Calculated properties

tetragonal Ti₂VRu (space group P4/mmm); DFT (r2SCAN); average Bader charge of Ti: 1.15 e; average Bader charge of V: -0.16 e; average Bader charge of Ru: -2.14 e